We ran SevenNet-l3i5 (machine-learned potential) on CaPbF6 (space group R-3, #148) (remark: doubtful: the cell is unstable against strain in DFT) and found that its elastic constant C11 is 9.64 GPa, its elastic constant C12 is 79.60 GPa, its elastic constant C13 is 16.01 GPa, its elastic constant C33 is 86.40 GPa and its elastic constant C44 is -28.10 GPa.